DFT results

Within r2SCAN meta-GGA, (112̄6)/(112̄6) symmetric tilt interface with common [11̄00] axis between two grains of hcp Ru is found to have a maximum interstitial hole radius (hole center to nearest nucleus) of 2.03 Å.